Relaxed structures from a DFT study of these cases:
- an O vacancy with added N near the interface of GeO2 on Ge(001)
- an O vacancy near the interface of GeO2 on Ge(001)

They can include metastable forms and reference structures, such as a clean host or a free molecule. Learned potentials proposed many of the starting structures, and made any amorphous part.

A periodic cell (Ge124H6NO62, charge +1), relaxed in r2SCAN:
193
Lattice="11.3532 0 0 0 11.3532 0 0.4811 -0.3806 28.5721" pbc="T T T"
O 4.972 4.847 0.094
H 4.297 9.356 0.063
O 5.722 0.64 0.504
O 3.142 2.812 0.807
O 8.555 8.226 0.765
H 11.122 5.4 0.997
Ge 7.166 1.362 1.289
Ge 2.011 7.449 1.312
Ge 9.741 9.46 1.328
Ge 1.965 1.633 1.456
Ge 4.256 4.021 1.5
Ge 10.161 4.345 1.544
Ge 3.845 9.182 1.498
Ge 7.435 7.111 1.655
Ge 8.556 11.169 2.643
Ge 0.163 8.38 2.685
Ge 3.031 11.166 2.741
Ge 0.157 2.72 2.759
Ge 5.887 2.772 2.829
Ge 2.918 5.612 2.75
Ge 5.712 8.337 2.863
Ge 8.717 5.581 3.03
Ge 10.045 1.225 4.09
Ge 4.48 1.228 4.178
Ge 1.534 4.16 4.204
Ge 1.505 9.848 4.175
Ge 7.17 9.826 4.188
Ge 7.245 4.134 4.319
Ge 4.381 6.874 4.283
Ge 10.199 7.01 4.289
Ge 8.69 2.647 5.61
Ge 3.003 2.681 5.552
Ge 2.944 8.378 5.599
Ge 8.658 8.414 5.593
Ge 11.437 11.214 5.608
Ge 0.182 5.535 5.703
Ge 5.798 5.499 5.722
Ge 5.837 11.214 5.68
Ge 1.553 1.278 6.99
Ge 7.265 6.963 7.035
Ge 4.389 9.767 7.039
Ge 7.277 1.258 7.076
Ge 4.388 4.044 7.082
Ge 10.09 4.079 7.052
Ge 1.596 6.948 7.093
Ge 10.055 9.791 7.07
Ge 8.668 5.515 8.447
Ge 2.962 11.198 8.423
Ge 0.164 2.669 8.466
Ge 5.84 2.651 8.489
Ge 2.996 5.492 8.496
Ge 5.821 8.342 8.46
Ge 11.487 8.346 8.475
Ge 8.658 11.189 8.514
Ge 4.39 1.224 9.874
Ge 10.106 1.248 9.905
Ge 1.572 4.067 9.918
Ge 7.257 4.107 9.878
Ge 4.439 6.896 9.902
Ge 10.088 6.9 9.906
Ge 7.23 9.742 9.908
Ge 1.582 9.758 9.865
Ge 3.016 2.651 11.327
Ge 8.689 2.707 11.288
Ge 5.84 5.471 11.339
Ge 11.523 5.49 11.343
Ge 3.004 8.325 11.283
Ge 8.646 8.302 11.32
Ge 5.755 11.124 11.299
Ge 11.525 11.149 11.292
Ge 7.182 1.272 12.586
Ge 1.615 1.175 12.712
Ge 1.641 6.903 12.745
Ge 10.116 9.711 12.695
Ge 4.408 4.079 12.79
Ge 10.105 4.08 12.78
Ge 7.215 6.903 12.775
Ge 4.39 9.677 12.788
Ge 8.614 -0.143 13.908
Ge 0.252 2.618 14.111
Ge 5.778 2.551 14.145
Ge 8.671 5.532 14.19
Ge 11.55 8.277 14.155
Ge 2.936 11.059 14.206
Ge 3.081 5.56 14.259
Ge 5.767 8.244 14.264
Ge 10.127 1.095 15.339
Ge 7.327 9.761 15.368
Ge 7.341 3.904 15.466
Ge 1.666 4.046 15.547
Ge 4.42 1.036 15.597
Ge 10.162 6.876 15.629
Ge 1.526 9.667 15.732
Ge 4.384 6.941 15.989
Ge 9.024 2.722 16.709
Ge 9.14 8.843 16.692
Ge 10.903 10.668 16.748
Ge 3.253 2.731 16.921
Ge 11.354 5.166 16.934
Ge 5.991 11.043 16.901
O 10.066 4.002 17.313
Ge 5.938 4.708 17.283
N 5.28 6.327 17.44
Ge 2.873 8.339 17.363
O 4.785 3.392 17.564
H 6.794 0.617 17.81
O 10.953 0.235 18.294
O 8.345 2.217 18.293
H 0.494 5.542 18.315
O 8.318 8.64 18.289
O 2.312 2.457 18.418
Ge 4.57 9.788 18.425
O 1.96 7.375 18.625
O 3.826 -0.123 19.193
O 6.731 4.303 19.289
O 10.561 7.506 19.61
Ge 8.229 3.237 19.679
O 1.102 9.705 19.714
Ge 9.149 8.54 19.809
Ge 0.894 7.982 19.877
O 5.44 9.098 19.864
Ge 11.167 10.879 19.861
Ge 2.579 3.099 20.008
O 3.764 4.416 20.011
O 9.622 4.175 20.127
O 9.697 10.085 20.424
Ge 5.402 4.639 20.506
O 1.13 3.891 20.555
Ge 3.97 0.366 20.844
Ge 6.204 7.899 20.793
O 0.383 0.77 20.913
O 7.936 7.879 20.898
O 7.923 2.196 21.036
O 5.567 6.304 20.986
O 3.071 1.833 21.113
O 5.631 0.714 21.287
Ge 10.914 3.953 21.306
O 1.271 7.561 21.536
O 3.506 10.331 21.829
O 5.744 3.668 21.907
Ge 6.469 2.074 21.987
O 10.834 5.418 22.216
O 10.597 2.695 22.467
O 5.72 8.404 22.538
Ge 11.385 1.14 22.586
Ge 0.404 6.745 22.826
Ge 4.393 9.629 23.135
O 10.328 -0.078 23.204
O 1.48 1.137 23.558
O 10.437 7.608 23.646
O 6.842 1.761 23.651
O 7.701 6.42 23.727
O 3.488 3.075 23.765
O 1.688 6.302 23.943
Ge 6.125 7.141 23.893
O 4.653 6.191 23.986
O 3.274 8.668 24.029
O 5.097 10.885 24.075
H 4.027 3.671 24.299
O 7.972 10.575 24.398
Ge 6.6 0.283 24.554
Ge 2.144 2.361 24.615
Ge 9.25 6.759 24.645
Ge 3.16 7.003 24.579
Ge 9.599 -0.181 24.801
O 0.882 3.546 24.828
O 10.013 5.278 25.145
O 6.065 8.334 25.15
H 9.597 1.135 25.553
O 10.322 9.847 25.656
Ge 11.227 4.342 26
O 8.718 7.678 26.038
O 2.768 1.617 26.064
O 6.443 0.758 26.223
O 3.107 6.835 26.306
O 1.607 10.314 26.358
Ge 7.089 8.066 26.564
O 10.378 3.044 26.819
O 0.468 7.788 26.824
Ge 11.495 9.503 26.882
Ge 2.634 0.187 27.048
O 0.909 5.15 27.161
O 6.375 6.632 27.243
O 4.194 10.765 27.275
Ge 1.725 6.701 27.438
Ge 5.916 -0.344 27.475
O 6.917 9.541 27.462
O 8.087 4.363 27.64
Ge 9.323 3.239 28.227
Ge 6.919 5.427 28.431
O 1.805 0.581 28.526
O 8.577 1.657 28.502
O 10.863 9.909 28.461

A periodic cell (Ge124H6NO62, charge +1), relaxed in r2SCAN:
193
Lattice="11.3532 0 0 0 11.3532 0 0.4811 -0.3806 28.5721" pbc="T T T"
O 5.018 4.81 0.095
H 4.376 9.252 0.069
O 5.77 0.573 0.558
O 3.163 2.816 0.81
O 8.571 8.214 0.783
H 11.145 5.41 1.027
Ge 7.198 1.358 1.292
Ge 2.026 7.436 1.294
Ge 9.755 9.459 1.308
Ge 1.97 1.636 1.415
Ge 4.282 4.018 1.5
Ge 10.18 4.341 1.532
Ge 3.87 9.153 1.49
Ge 7.45 7.095 1.659
Ge 8.591 11.176 2.637
Ge 0.181 2.726 2.746
Ge 2.942 5.62 2.739
Ge 0.186 8.387 2.661
Ge 3.05 11.166 2.693
Ge 5.911 2.775 2.822
Ge 5.734 8.334 2.866
Ge 8.739 5.577 3.026
Ge 4.486 1.241 4.149
Ge 10.067 1.241 4.081
Ge 1.522 9.866 4.146
Ge 1.552 4.176 4.185
Ge 7.188 9.843 4.17
Ge 7.257 4.147 4.315
Ge 4.393 6.885 4.279
Ge 10.214 7.027 4.266
Ge 3.021 2.706 5.529
Ge 8.708 2.667 5.598
Ge 2.958 8.404 5.578
Ge 8.677 8.438 5.571
Ge 0.109 11.236 5.589
Ge 5.811 5.521 5.714
Ge 0.201 5.561 5.679
Ge 5.85 11.239 5.652
Ge 1.57 1.312 6.965
Ge 10.103 4.116 7.027
Ge 7.271 7.004 7.013
Ge 4.401 9.805 7.012
Ge 10.068 9.822 7.048
Ge 7.284 1.287 7.056
Ge 4.394 4.077 7.07
Ge 1.604 6.982 7.072
Ge 2.979 -0.112 8.396
Ge 0.182 2.711 8.436
Ge 8.672 5.555 8.413
Ge 5.838 8.4 8.436
Ge 5.85 2.688 8.467
Ge 3.005 5.541 8.482
Ge 0.144 8.385 8.453
Ge 8.673 11.227 8.494
Ge 7.263 4.154 9.847
Ge 1.591 9.814 9.831
Ge 4.398 1.272 9.853
Ge 10.121 1.301 9.873
Ge 1.577 4.114 9.896
Ge 10.076 6.948 9.869
Ge 4.444 6.974 9.872
Ge 7.236 9.802 9.901
Ge 0.194 -0.141 11.261
Ge 5.772 -0.147 11.296
Ge 3.027 2.701 11.305
Ge 8.7 2.757 11.252
Ge 5.846 5.546 11.284
Ge 11.493 5.532 11.295
Ge 3.015 8.413 11.262
Ge 8.658 8.36 11.303
Ge 7.204 1.36 12.589
Ge 1.595 6.976 12.644
Ge 1.625 1.234 12.701
Ge 4.43 4.157 12.728
Ge 7.229 6.94 12.743
Ge 10.133 9.787 12.661
Ge 10.095 4.124 12.757
Ge 4.378 9.799 12.785
Ge 8.644 -0.073 13.893
Ge 5.86 2.735 14.127
Ge 11.585 2.657 14.082
Ge 2.983 5.59 14.111
Ge 11.571 8.359 14.104
Ge 8.648 5.546 14.18
Ge 5.782 8.337 14.18
Ge 2.967 -0.147 14.262
Ge 7.299 9.859 15.343
Ge 10.091 1.203 15.366
Ge 1.615 4.115 15.498
Ge 10.162 6.934 15.532
Ge 4.476 1.309 15.575
Ge 7.269 4.101 15.638
Ge 4.304 6.978 15.688
Ge 1.543 9.714 15.714
Ge 9.134 8.878 16.601
Ge 10.91 10.727 16.746
Ge 6.017 -0.093 16.811
Ge 9.023 2.823 16.821
Ge 3.29 3.007 16.924
Ge 11.352 5.275 16.891
Ge 5.636 5.373 16.984
Ge 2.979 8.409 17.3
O 10.111 4.101 17.361
O 4.452 4.197 17.613
H 6.904 0.734 17.741
H 0.593 5.732 18.206
O 11.058 0.191 18.317
O 2.454 2.366 18.346
O 8.398 8.404 18.301
Ge 4.687 9.883 18.26
O 8.733 1.969 18.361
N 6.399 6.044 18.627
O 2.207 7.532 18.713
O 3.932 -0.206 19.213
Ge 6.877 7.688 19.227
O 6.658 3.377 19.292
O 5.732 8.959 19.41
O 10.848 7.546 19.506
Ge 8.266 2.809 19.811
O 5.511 5.864 19.807
Ge 9.38 8.381 19.878
O 1.19 9.84 19.942
Ge 11.156 10.904 19.92
Ge 2.455 2.808 20.036
Ge 1.135 8.094 19.977
O 9.461 4.003 20.265
Ge 5.465 4.14 20.332
O 0.986 3.675 20.354
O 3.755 3.916 20.379
O 9.695 10.004 20.367
O 7.991 7.608 20.614
Ge 3.911 0.201 20.904
O 11.305 0.91 20.952
O 2.636 1.384 21.034
O 8.038 1.769 21.195
O 5.471 0.868 21.285
Ge 10.883 3.912 21.291
O 1.391 7.619 21.627
O 3.593 10.09 21.783
O 6.031 3.674 21.941
O 10.952 5.509 21.943
Ge 6.537 1.984 22.092
O 5.686 8.255 22.551
Ge 11.19 1.18 22.684
O 10.686 2.852 22.664
Ge 0.477 6.702 22.835
Ge 4.464 9.404 23.13
O 10.039 0.04 23.265
O 3.426 2.804 23.541
O 10.471 7.541 23.612
O 1.273 0.991 23.662
O 7.742 6.377 23.745
O 6.832 1.633 23.756
Ge 6.151 7.122 23.835
H 3.883 3.584 23.881
O 1.729 6.187 23.945
O 4.706 6.088 24.034
O 5.043 10.79 24.023
O 3.259 8.579 24.09
Ge 6.514 0.14 24.612
Ge 2.145 2.212 24.569
Ge 9.278 6.706 24.635
Ge 3.214 6.903 24.59
O 7.899 10.428 24.574
Ge 9.501 -0.245 24.916
O 1.069 3.531 24.928
O 10.129 5.235 25.062
O 6.083 8.25 25.179
O 10.424 9.787 25.565
H 9.487 0.998 25.779
O 2.886 1.453 25.956
Ge 11.285 4.295 25.995
O 8.771 7.609 26.058
O 6.343 0.675 26.266
O 3.107 6.722 26.323
O 1.667 10.199 26.427
Ge 7.128 8.015 26.554
O 10.397 3.001 26.787
O 0.456 7.725 26.865
Ge 11.508 9.443 26.869
Ge 2.664 0.122 27.05
O 0.871 5.109 27.233
O 6.403 6.611 27.285
Ge 1.732 6.643 27.441
O 6.95 9.475 27.497
O 4.184 10.698 27.451
Ge 5.92 10.921 27.541
O 8.14 4.364 27.633
Ge 9.361 3.221 28.203
Ge 6.957 5.4 28.435
O 10.821 9.9 28.417
O 1.789 0.656 28.468
O 8.591 1.652 28.495

A periodic cell (Ge124H6NO62, charge +1), relaxed in r2SCAN:
193
Lattice="11.3532 0 0 0 11.3532 0 0.4811 -0.3806 28.5721" pbc="T T T"
O 5.003 4.82 0.108
H 4.359 9.27 0.051
O 5.788 0.551 0.582
O 3.155 2.818 0.827
O 8.575 8.222 0.787
H 11.148 5.419 1.018
Ge 7.206 1.359 1.294
Ge 2.025 7.424 1.259
Ge 9.759 9.468 1.296
Ge 1.962 1.64 1.434
Ge 4.277 4.02 1.506
Ge 10.175 4.35 1.51
Ge 3.859 9.155 1.471
Ge 7.446 7.1 1.64
Ge 0.194 8.384 2.643
Ge 8.6 11.182 2.642
Ge 0.17 2.743 2.748
Ge 2.934 5.632 2.739
Ge 3.052 11.165 2.695
Ge 5.913 2.775 2.825
Ge 5.73 8.346 2.848
Ge 8.738 5.583 3.013
Ge 4.486 1.243 4.145
Ge 10.065 1.253 4.077
Ge 1.519 9.867 4.133
Ge 1.545 4.189 4.18
Ge 10.212 7.035 4.25
Ge 7.182 9.851 4.156
Ge 7.256 4.158 4.304
Ge 4.394 6.897 4.265
Ge 3.015 2.714 5.529
Ge 8.704 2.676 5.598
Ge 2.954 8.411 5.574
Ge 8.671 8.445 5.564
Ge 0.108 11.242 5.582
Ge 5.807 5.532 5.707
Ge 0.196 5.575 5.682
Ge 5.848 11.242 5.658
Ge 1.562 1.318 6.957
Ge 10.098 4.126 7.021
Ge 7.266 7.012 7.003
Ge 4.394 9.806 7.007
Ge 10.061 9.837 7.031
Ge 7.279 1.298 7.051
Ge 4.39 4.089 7.058
Ge 1.603 6.995 7.067
Ge 2.969 -0.107 8.398
Ge 0.173 2.716 8.441
Ge 8.666 5.569 8.415
Ge 5.831 8.402 8.443
Ge 8.673 -0.114 8.497
Ge 5.838 2.699 8.469
Ge 3.003 5.551 8.486
Ge 11.491 8.403 8.451
Ge 4.381 1.282 9.843
Ge 7.253 4.167 9.838
Ge 1.576 9.828 9.831
Ge 10.118 1.306 9.882
Ge 1.567 4.125 9.886
Ge 4.439 6.977 9.883
Ge 10.069 6.972 9.855
Ge 7.233 9.814 9.886
Ge 5.769 -0.132 11.288
Ge 11.536 -0.139 11.298
Ge 2.996 2.697 11.309
Ge 8.69 2.777 11.262
Ge 5.841 5.54 11.313
Ge 11.49 5.558 11.291
Ge 3.006 8.426 11.279
Ge 8.654 8.38 11.305
Ge 7.2 1.364 12.576
Ge 1.614 1.239 12.73
Ge 4.404 4.13 12.728
Ge 10.095 4.155 12.743
Ge 1.572 7.002 12.651
Ge 7.229 6.968 12.732
Ge 10.126 9.781 12.69
Ge 4.373 9.826 12.772
Ge 8.615 -0.064 13.915
Ge 11.557 2.688 14.109
Ge 2.963 5.585 14.109
Ge 5.829 2.691 14.151
Ge 8.671 5.597 14.191
Ge 5.774 8.352 14.178
Ge 11.566 8.362 14.166
Ge 2.983 -0.132 14.297
Ge 7.295 9.845 15.348
Ge 10.056 1.236 15.367
Ge 1.612 4.12 15.513
Ge 7.214 4.16 15.531
Ge 4.274 7 15.619
Ge 10.149 6.963 15.619
Ge 4.508 1.245 15.674
Ge 1.564 9.752 15.734
Ge 9.145 8.956 16.638
Ge 8.9 2.868 16.792
Ge 10.889 10.768 16.755
Ge 3.323 3.032 16.943
Ge 11.336 5.257 16.937
Ge 6.01 11.115 16.936
Ge 5.703 5.478 17.007
O 10.078 4.067 17.269
Ge 2.976 8.378 17.327
O 4.488 4.246 17.496
H 6.905 0.635 17.811
N 6.503 6.618 18.055
O 8.441 2.147 18.338
H 0.537 5.57 18.305
O 8.449 8.998 18.265
O 10.836 0.161 18.37
O 2.506 2.494 18.415
Ge 4.725 9.712 18.465
O 2.07 7.395 18.56
O 3.963 -0.246 19.256
O 10.671 7.527 19.319
O 6.778 3.934 19.57
O 1.155 9.728 19.647
Ge 6.399 7.235 19.721
Ge 9.213 8.45 19.741
O 5.511 8.778 19.737
Ge 8.269 3.03 19.839
Ge 0.957 7.995 19.798
Ge 11.142 10.796 19.933
Ge 2.65 3.004 20.086
O 9.704 3.969 20.132
O 3.899 4.204 20.265
O 1.179 3.826 20.511
O 7.969 7.547 20.52
O 9.81 9.861 20.601
Ge 5.55 4.45 20.74
Ge 3.993 0.254 20.922
O 11.588 0.736 20.976
O 5.705 6.167 20.973
O 2.912 1.606 21.09
O 8.067 1.932 21.177
O 5.631 0.703 21.334
Ge 10.989 3.902 21.314
O 1.242 7.586 21.471
O 3.494 10.263 21.904
Ge 6.589 1.928 22.122
O 10.862 5.439 22.09
O 5.898 3.538 22.194
O 10.719 2.748 22.587
O 5.682 8.446 22.582
Ge 11.274 1.097 22.659
Ge 0.413 6.74 22.778
O 10.081 -0.007 23.236
Ge 4.414 9.52 23.183
O 3.433 2.851 23.627
O 10.441 7.578 23.61
O 1.313 0.982 23.711
O 7.699 6.429 23.698
Ge 6.111 7.189 23.749
O 6.993 1.538 23.756
O 4.664 6.155 23.941
O 1.692 6.267 23.88
H 3.945 3.567 24.022
O 3.212 8.644 24.102
O 5.016 10.843 24.162
Ge 3.181 6.951 24.529
Ge 6.562 0.105 24.646
Ge 2.123 2.25 24.603
Ge 9.232 6.735 24.594
O 7.926 10.36 24.61
Ge 9.525 -0.271 24.879
O 1.006 3.561 24.878
O 10.042 5.256 25.09
O 6.02 8.234 25.173
O 10.465 9.784 25.557
H 9.505 0.982 25.729
O 2.811 1.54 26.047
Ge 11.237 4.32 25.96
O 8.732 7.623 26.035
O 6.423 0.675 26.299
O 3.081 6.712 26.266
Ge 7.087 8.011 26.52
O 1.699 10.193 26.467
O 10.383 3.009 26.772
O 11.796 7.737 26.916
Ge 11.522 9.457 26.875
Ge 2.655 0.154 27.075
O 0.843 5.111 27.208
O 6.377 6.609 27.284
Ge 1.728 6.631 27.397
O 6.902 9.445 27.509
O 4.189 10.769 27.488
Ge 5.932 10.927 27.549
O 8.112 4.346 27.637
Ge 9.354 3.221 28.185
Ge 6.944 5.406 28.421
O 10.808 9.925 28.414
O 1.769 0.637 28.509
O 8.605 1.647 28.506

A periodic cell (Ge124H6NO62, net moment 1 μB), relaxed in r2SCAN:
193
Lattice="11.3532 0 0 0 11.3532 0 0.4811 -0.3806 28.5721" pbc="T T T"
O 4.999 4.843 0.112
H 4.356 9.283 0.051
O 5.791 0.565 0.574
O 3.163 2.824 0.821
O 8.581 8.228 0.787
H 11.155 5.42 1.01
Ge 7.213 1.361 1.301
Ge 2.03 7.429 1.265
Ge 9.764 9.472 1.309
Ge 1.972 1.645 1.44
Ge 4.281 4.027 1.51
Ge 10.187 4.354 1.516
Ge 3.865 9.162 1.474
Ge 7.454 7.108 1.649
Ge 0.199 8.389 2.649
Ge 8.602 11.182 2.65
Ge 2.94 5.632 2.742
Ge 3.06 11.171 2.698
Ge 0.181 2.746 2.751
Ge 5.92 2.782 2.822
Ge 5.736 8.35 2.85
Ge 8.747 5.588 3.014
Ge 10.074 1.257 4.083
Ge 1.53 9.872 4.139
Ge 4.495 1.248 4.152
Ge 1.552 4.191 4.192
Ge 7.188 9.848 4.172
Ge 7.266 4.161 4.306
Ge 4.399 6.901 4.269
Ge 10.219 7.036 4.26
Ge 3.025 2.715 5.532
Ge 8.712 2.681 5.598
Ge 2.964 8.415 5.576
Ge 8.678 8.44 5.573
Ge 0.121 11.248 5.582
Ge 5.818 5.536 5.702
Ge 0.201 5.575 5.687
Ge 5.855 11.247 5.662
Ge 1.576 1.32 6.971
Ge 10.104 4.125 7.033
Ge 7.27 7.004 7.02
Ge 4.402 9.809 7.019
Ge 10.078 9.837 7.029
Ge 7.292 1.3 7.056
Ge 4.404 4.093 7.058
Ge 1.611 6.999 7.07
Ge 2.981 -0.107 8.41
Ge 0.183 2.718 8.446
Ge 8.67 5.555 8.429
Ge 0.149 8.408 8.447
Ge 5.839 8.404 8.449
Ge 5.853 2.705 8.464
Ge 3.017 5.556 8.475
Ge 8.691 11.236 8.483
Ge 4.407 1.289 9.846
Ge 1.586 9.823 9.849
Ge 10.131 1.294 9.882
Ge 1.585 4.138 9.881
Ge 7.265 4.144 9.869
Ge 4.44 6.977 9.89
Ge 10.073 6.98 9.851
Ge 7.258 9.815 9.881
Ge 5.812 -0.125 11.272
Ge 11.54 -0.144 11.303
Ge 3.019 2.71 11.292
Ge 8.701 2.726 11.278
Ge 5.849 5.546 11.308
Ge 11.505 5.58 11.263
Ge 3.009 8.422 11.292
Ge 8.664 8.381 11.308
Ge 7.237 1.304 12.65
Ge 1.637 1.249 12.709
Ge 4.422 4.135 12.727
Ge 10.119 4.154 12.687
Ge 1.549 7.017 12.677
Ge 7.233 6.97 12.739
Ge 4.432 9.83 12.74
Ge 10.128 9.776 12.715
Ge 8.632 -0.156 14.033
Ge 5.862 2.705 14.141
Ge 11.584 2.719 14.054
Ge 2.958 5.591 14.079
Ge 8.684 5.553 14.123
Ge 3.058 -0.111 14.225
Ge 5.782 8.366 14.189
Ge 11.54 8.387 14.211
Ge 10.052 1.326 15.326
Ge 1.625 4.132 15.499
Ge 7.231 4.18 15.534
Ge 7.275 9.776 15.514
Ge 4.515 1.293 15.649
Ge 10.097 6.91 15.577
Ge 4.254 7.007 15.596
Ge 1.66 9.793 15.655
Ge 11.25 11.123 16.714
Ge 8.915 2.905 16.788
Ge 3.369 3.097 16.924
Ge 11.334 5.261 16.895
Ge 5.72 5.55 16.933
Ge 8.871 8.549 16.924
Ge 5.944 -0.2 16.959
O 10.277 9.688 16.998
O 10.113 4.058 17.329
Ge 2.943 8.382 17.29
O 4.535 4.305 17.5
H 6.843 0.642 17.864
N 6.565 6.701 17.974
H 0.561 5.633 18.236
O 11.312 0.52 18.315
O 8.47 2.138 18.326
O 2.579 2.524 18.397
Ge 4.619 9.748 18.447
O 2.05 7.4 18.534
O 3.861 -0.224 19.265
Ge 9.188 8.448 19.332
O 6.754 3.915 19.521
O 10.653 7.435 19.47
Ge 6.369 7.292 19.646
O 1.12 9.707 19.604
O 5.404 8.789 19.701
Ge 11.166 10.869 19.74
Ge 8.253 3.026 19.817
Ge 0.934 7.982 19.787
O 9.645 10.038 20.001
Ge 2.639 3.042 20.064
O 9.645 4.008 20.169
O 3.872 4.258 20.288
O 7.931 7.779 20.336
O 1.135 3.829 20.437
Ge 5.548 4.472 20.693
Ge 3.935 0.284 20.924
O 5.753 6.189 20.905
O 11.586 0.643 20.977
O 2.876 1.655 21.092
O 8.032 1.921 21.148
O 5.581 0.728 21.318
Ge 10.974 3.896 21.299
O 1.286 7.569 21.457
O 3.457 10.296 21.922
Ge 6.558 1.944 22.094
O 10.891 5.396 22.146
O 5.896 3.567 22.156
O 10.71 2.704 22.539
Ge 11.255 1.05 22.627
O 5.666 8.469 22.573
Ge 0.431 6.74 22.756
O 10.057 -0.046 23.216
Ge 4.398 9.541 23.178
O 3.405 2.839 23.623
O 10.461 7.581 23.598
O 1.279 0.962 23.709
O 6.966 1.556 23.731
O 7.703 6.463 23.671
Ge 6.111 7.216 23.739
O 4.668 6.175 23.929
O 1.699 6.275 23.881
H 3.896 3.572 24.015
O 3.208 8.659 24.106
O 5.006 10.856 24.164
Ge 3.183 6.965 24.527
Ge 6.55 0.129 24.638
Ge 2.086 2.239 24.589
Ge 9.239 6.751 24.574
O 7.91 10.378 24.615
Ge 9.518 -0.267 24.869
O 0.973 3.557 24.855
O 10.016 5.266 25.102
O 6.018 8.246 25.171
O 10.457 9.799 25.569
H 9.511 1.003 25.693
O 2.778 1.543 26.04
Ge 11.226 4.329 25.951
O 8.735 7.645 26.011
O 6.417 0.699 26.292
O 3.087 6.726 26.265
Ge 7.093 8.024 26.513
O 1.697 10.194 26.473
O 10.378 3.02 26.773
O 11.796 7.741 26.91
Ge 11.518 9.46 26.882
Ge 2.649 0.16 27.076
O 0.853 5.115 27.186
O 6.397 6.618 27.28
Ge 1.732 6.637 27.397
O 6.907 9.463 27.496
O 4.192 10.782 27.47
Ge 5.935 10.945 27.542
O 8.108 4.343 27.65
Ge 9.359 3.225 28.195
Ge 6.948 5.417 28.429
O 10.812 9.926 28.422
O 1.774 0.642 28.515
O 8.618 1.647 28.512
